Calculated properties

When an atomically thin sheet of Bi2Se3 is calculated with PBE, the a-axis lattice constant is 4.179 Å and the thickness t measured between outermost atomic centres is 7.040 Å.
We ran PBEsol+D3(BJ) on a Cl-for-Te substitution (ClTe) (site 3 of 3) in Bi2SeTe [P3m1, #156] (substitution level 1/9) (remark: doubtful: it includes the strain energy of another functional's geometry) and found that its substitution energy is -0.46 eV.